Calculations on a cluster of 2 Au atoms on pristine, unpassivated wurtzite ZnO(10-10) (unreacted with the surface) with r²SCAN+rVV10 (remark: this method missed its lab check) yield an energy of the heaped or upright form less the flat-lying form of 0.91 eV.

Calculations on a 2-atom Rh cluster on θ-TaN(0001), with a full layer of NH in the places of the next N (unreacted with the surface) with RPBE (remark: the same calculation in r2SCAN+rVV10 missed its lab check; rests on an intact structure that is metastable against reacting with the surface; an idealized termination) yield an energy of the heaped or upright form less the flat-lying form of -0.24 eV.

Calculations on a cluster of 2 iridium atoms on the (101) face of α-cristobalite SiO2 bearing 4.9 silicon-bound CH3 groups per square nanometer (unreacted with the surface) with DFT (PBEsol) (remark: the same calculation in r2SCAN+rVV10 missed its lab check; rests on an intact structure that is metastable against reacting with the surface; the flat form isn't level) yield an energy of the heaped or upright form less the flat-lying form of -0.23 eV.

With rev-vdW-DF2, we obtain for a 4-atom Ta cluster on graphene (unreacted with the surface) (remark: the same calculation in r2SCAN+rVV10 missed its lab check) an energy of the heaped or upright form less the flat-lying form of -1.04 eV.

Calculations on Ru3 cluster adsorbed on the clean (-111) surface of monoclinic HfO2 (unreacted with the surface) with r²SCAN+rVV10 (remark: this method missed its lab check; the flat form isn't level) yield an energy of the heaped or upright form less the flat-lying form of -0.14 eV.

Calculations on a 4-atom Cu cluster on the bare, p(2×2)-reconstructed Si(100) surface with buckled dimers (unreacted with the surface) with r²SCAN+rVV10 (remark: this method missed its lab check; an atom lies within the surface) yield an energy of the heaped or upright form less the flat-lying form of 0.53 eV.

With HSE06+D3(BJ)//r²SCAN+rVV10, we obtain for adsorbed Ru cluster of size n = 6 on an isolated MoS2 monolayer with a 1/16 fraction of S vacancies in its top S plane (unreacted with the surface) (remark: the same calculation in r2SCAN+rVV10 missed its lab check; the program warned about an electronic state; the flat form isn't level) an energy of the heaped or upright form less the flat-lying form of -1.07 eV.

With rev-vdW-DF2, we obtain for a 5-atom Re cluster on monolayer WSe2 (unreacted with the surface) (remark: the same calculation in r2SCAN+rVV10 missed its lab check) an energy of the heaped or upright form less the flat-lying form of -1.98 eV.

Calculations on a 4-atom Ni cluster on Rh(111) (unreacted with the surface) with DFT (PBEsol) (remark: the same calculation in r2SCAN+rVV10 missed its lab check) yield an energy of the heaped or upright form less the flat-lying form of 1.02 eV.

With rev-vdW-DF2, we obtain for a 6-atom Ir cluster on the bare AlN(10-10) surface (unreacted with the surface) (remark: the same calculation in r2SCAN+rVV10 missed its lab check; a larger cell may hold a lower, longer shape; the flat form isn't level) an energy of the heaped or upright form less the flat-lying form of 0.91 eV.

With r²SCAN+rVV10, we obtain for a 6-atom Ir cluster on the bare TiC(100) surface (unreacted with the surface) (remark: this method missed its lab check; a larger cell may hold a lower, longer shape) an energy of the heaped or upright form less the flat-lying form of 0.98 eV.

Calculations on a 4-atom Sb cluster on single-layer hexagonal BN (unreacted with the surface) with rev-vdW-DF2 (remark: the same calculation in r2SCAN+rVV10 missed its lab check) yield an energy of the heaped or upright form less the flat-lying form of -1.75 eV.

With r²SCAN+rVV10, we obtain for a 3-atom Ru cluster on the bare MgO(100) surface (unreacted with the surface) (remark: this method missed its lab check; its magnetic state differs between methods) an energy of the heaped or upright form less the flat-lying form of -0.68 eV.

Calculations on Ta_3 on O-terminated TiN(111), O filling every site of the next N layer (unreacted with the surface) with RPBE (remark: the same calculation in r2SCAN+rVV10 missed its lab check; rests on an intact structure that is metastable against reacting with the surface; an idealized termination) yield an energy of the heaped or upright form less the flat-lying form of 0.14 eV.

With DFT (PBEsol), we obtain for a 3-atom Ir cluster on monolayer WS2 (unreacted with the surface) (remark: the same calculation in r2SCAN+rVV10 missed its lab check) an energy of the heaped or upright form less the flat-lying form of -0.95 eV.

Calculations on Ag3/Ir(111) (unreacted with the surface) with DFT (PBEsol) (remark: the same calculation in r2SCAN+rVV10 missed its lab check) yield an energy of the heaped or upright form less the flat-lying form of 1.20 eV.

Calculations on Co4/Ru(0001) (unreacted with the surface) with RPBE (remark: the same calculation in r2SCAN+rVV10 missed its lab check) yield an energy of the heaped or upright form less the flat-lying form of 0.91 eV.

Calculations on supported Cu_5 cluster on bare β-phase Mo2N(001) (unreacted with the surface) with r²SCAN+rVV10 (remark: this method missed its lab check; the slab's magnetism may be an artefact) yield an energy of the heaped or upright form less the flat-lying form of 1.09 eV.

Calculations on Au3/Cu(100) (unreacted with the surface) with r²SCAN+rVV10 (remark: this method missed its lab check) yield an energy of the heaped or upright form less the flat-lying form of 1.28 eV.

With DFT (PBEsol), we obtain for Al_5/α-Al2O3(0001) (clean surface) (unreacted with the surface) (remark: the same calculation in r2SCAN+rVV10 missed its lab check; the flat form isn't level) an energy of the heaped or upright form less the flat-lying form of -0.14 eV.

With DFT (PBEsol), we obtain for Sb2/Ti(0001) (unreacted with the surface) (remark: the same calculation in r2SCAN+rVV10 missed its lab check; the program warned about an electronic state; the slab's magnetism may be an artefact) an energy of the heaped or upright form less the flat-lying form of 3.71 eV.

With r²SCAN+rVV10, we obtain for a 4-atom Cu cluster on bare ZrN(100) (unreacted with the surface) (remark: this method missed its lab check; the program warned about an electronic state; the flat form isn't level) an energy of the heaped or upright form less the flat-lying form of 0.95 eV.

Calculations on Ir_2/α-MoO3(010) (clean surface) (unreacted with the surface) with r²SCAN+rVV10 (remark: this method missed its lab check; an atom lies within the surface) yield an energy of the heaped or upright form less the flat-lying form of 1.88 eV.

With r²SCAN+rVV10, we obtain for Ni_3 cluster on the bare WC(0001) surface with W as the outermost layer (unreacted with the surface) (remark: this method missed its lab check) an energy of the heaped or upright form less the flat-lying form of 2.39 eV.

With RPBE, we obtain for a 4-atom Au cluster on Pt(111) (unreacted with the surface) (remark: the same calculation in r2SCAN+rVV10 missed its lab check; a larger cell may hold a lower, longer shape) an energy of the heaped or upright form less the flat-lying form of 0.07 eV.

With r²SCAN+rVV10, we obtain for Co6/Ta(110) (unreacted with the surface) (remark: this method missed its lab check; its magnetic state differs between methods) an energy of the heaped or upright form less the flat-lying form of 1.09 eV.

Calculations on a 4-atom Ru cluster on the bare RuAl(110) surface (unreacted with the surface) with RPBE (remark: the same calculation in r2SCAN+rVV10 missed its lab check) yield an energy of the heaped or upright form less the flat-lying form of 1.58 eV.

Calculations on a 4-atom iridium cluster supported on monolayer PtSe2 in the 1T phase (unreacted with the surface) with rev-vdW-DF2 (remark: the same calculation in r2SCAN+rVV10 missed its lab check; a much lower form may have been missed; rests on an intact structure that is metastable against reacting with the surface) yield an energy of the heaped or upright form less the flat-lying form of -0.91 eV.

With DFT (PBEsol), we obtain for a 5-atom Ru cluster on the bare IrO2(110) surface (unreacted with the surface) (remark: the same calculation in r2SCAN+rVV10 missed its lab check; may include a change of the surface itself; the thin slab distorts) an energy of the heaped or upright form less the flat-lying form of -0.76 eV.

With r²SCAN+rVV10, we obtain for Au5/Mo(110) (unreacted with the surface) (remark: this method missed its lab check) an energy of the heaped or upright form less the flat-lying form of 0.91 eV.

Calculations on Mo 6-atom cluster on the bare (001) face of tetragonal W2N (β-Mo2N-type) (unreacted with the surface) with DFT (PBEsol) (remark: the same calculation in r2SCAN+rVV10 missed its lab check; rests on an intact structure that is metastable against reacting with the surface; the surface is metastable, as it has a lower form) yield an energy of the heaped or upright form less the flat-lying form of 0.07 eV.

With r²SCAN+rVV10, we obtain for Mo_6/ML-MoSe2 (ML = monolayer) (unreacted with the surface) (remark: this method missed its lab check; rests on an intact structure that is metastable against reacting with the surface) an energy of the heaped or upright form less the flat-lying form of -2.12 eV.